At the r2SCAN level, a neutral missing arsenic atom (site 2 of 5) in Ga₃Al₃As₅Sb (P3m1) (supercell of 48 atoms) (remark: doubtful: the moment doesn't fit the electron count, so bands are partly filled on this k-mesh) shows a total spin moment per cell of 0.770 μ_B and a maximum local spin moment of 0.051 μ_B. At the PBE level, a mercury dopant on a lithium site in lithium phosphate (P4̄3n) (1 out of 12) shows a total spin moment per cell of 0.970 μ_B and a maximum local spin moment of 0.336 μ_B. According to PBE, the neutral hydrogen interstitial in ZnCdAl₄O₈ (F4̄3m) (supercell of 28 atoms) (remark: doubtful) has a total spin moment per cell of 0.124 μ_B and a maximum local spin moment of 0.024 μ_B. According to PBEsol, a silicon dopant on an arsenic site in KNa₂AsO₄ (I4̄2m) (1 out of 4) has a total spin moment per cell of 1 μ_B and a maximum local spin moment of 0.184 μ_B. At the r2SCAN level, P substituting for O in CdO (Fm-3m) (1 in 16) (remark: doubtful: the moment doesn't fit the electron count, so bands are partly filled on this k-mesh) shows a total spin moment per cell of 0.819 μ_B and a maximum local spin moment of 0.151 μ_B. At the PBE level, a selenium dopant on a phosphorus site in Na3As-type lithium phosphide (1 out of 6) (remark: doubtful: the moment doesn't fit the electron count, so bands are partly filled on this k-mesh) shows a total spin moment per cell of 0.852 μ_B and a maximum local spin moment of 0.006 μ_B. According to HSE06, an antimony dopant on a sulfur site (next to 3 Cr) in WCrS₂Se₂ (P3m1) (-2% biaxial strain in the (0001) plane, 1/8 doping) (remark: doubtful) has a total spin moment per cell of 0.974 μ_B and a maximum local spin moment of 2.549 μ_B. According to PW91, C substituting for N (next to 1 Al and 3 In) in InAlN2 (P3m1) (5.56% C) (remark: doubtful: the moment doesn't fit the electron count, so bands are partly filled on this k-mesh) has a total spin moment per cell of 0.848 μ_B and a maximum local spin moment of 0.291 μ_B. According to HSE06, N substituting for O (next to 4 Zn) in CdZnO2 (P3m1) (1 in 16) has a total spin moment per cell of 1.012 μ_B and a maximum local spin moment of 0.441 μ_B. At the revPBE level, S substituting for O (site 1 of 2) in MnCr2O4 (I41md) (1 in 16) shows a total spin moment per cell of 0.000 μ_B and a maximum local spin moment of 3.771 μ_B. At the PBE level, a neutral W vacancy in 2H-WSe2 (P63/mmc) (24-atom cell) (remark: doubtful: the moment doesn't fit the electron count, so bands are partly filled on this k-mesh) shows a total spin moment per cell of 0.747 μ_B and a maximum local spin moment of 0.131 μ_B. According to PBE, a nitrogen dopant on an oxygen site (site 2 of 3) in thortveitite-type indium germanate (C2/m) (dopant: N, 14.3%) has a total spin moment per cell of 1 μ_B. At the LDA level, a neutral missing aluminum atom (site 3 of 3) in ordered Ga₀.₅Al₁.₅O₃ (R3) (supercell of 40 atoms) shows a total spin moment per cell of 2.999 μ_B and a maximum local spin moment of 0.317 μ_B. According to LDA, a nitrogen dopant on an oxygen site (next to 2 Ca and 2 Zn) in CaZn₃O₄ (Amm2) (dopant: N, 25%) has a total spin moment per cell of 1 μ_B and a maximum local spin moment of 0.280 μ_B. According to r²SCAN+D3(BJ)-ATM, a silicon dopant on a boron site (site 1 of 4) in AlBN₂ (P3m1) (dopant: Si, 25%) has a total spin moment per cell of 1 μ_B and a maximum local spin moment of 0.134 μ_B. According to LAK, a neutral phosphorus-on-aluminum antisite in InAlPSb (P3m1) (supercell of 36 atoms) (remark: doubtful) has a total spin moment per cell of 0.248 μ_B and a maximum local spin moment of 0.021 μ_B.